DFT results

K3YF6 (space group P21/c) by DFT (r2SCAN) -> theoretical density 2.88 g/cm^3, E_hull (compound itself excluded from the hull) 22 meV atom⁻¹, E_coh 4.77 eV atom⁻¹
Pr2Ni3Ge5 (space group Ibam) by DFT (r2SCAN) -> theoretical density 7.89 g/cm^3, E_hull (compound itself excluded from the hull) 12 meV atom⁻¹, Fermi-level density of states 0.30 per eV per atom
Mn3Fe5 (space group Cmmm) by DFT (r2SCAN) -> theoretical density 7.47 g/cm^3, E_hull (compound itself excluded from the hull) 83 meV atom⁻¹, E_coh 4.04 eV atom⁻¹, Fermi-level density of states 0.63 per eV per atom
BaSc2O4 (space group C2/c) by DFT (r2SCAN) -> theoretical density 4.94 g/cm^3, E_hull (compound itself excluded from the hull) -1 meV atom⁻¹, E_coh 6.67 eV atom⁻¹
RbSrCl3 (space group R-3) by r2SCAN+rVV10 -> theoretical density 2.63 g/cm^3, E_hull (compound itself excluded from the hull) 61 meV atom⁻¹, E_coh 3.97 eV atom⁻¹
Gd3Ni6Ga2 (space group Im-3m) by DFT (r2SCAN) -> theoretical density 9.13 g/cm^3, E_hull (compound itself excluded from the hull) -11 meV atom⁻¹, E_coh 4.63 eV atom⁻¹, Fermi-level density of states 0.37 per eV per atom
V2PtC (space group P63/mmc) by DFT (r2SCAN) -> theoretical density 10.96 g/cm^3, E_hull (compound itself excluded from the hull) 21 meV atom⁻¹, E_coh 6.30 eV atom⁻¹, Fermi-level density of states 0.56 per eV per atom
Mn2FeIrP2 (space group Pmc21) by DFT (r2SCAN) -> theoretical density 9.02 g/cm^3, E_hull (compound itself excluded from the hull) 19 meV atom⁻¹, E_coh 4.73 eV atom⁻¹, Fermi-level density of states 0.56 per eV per atom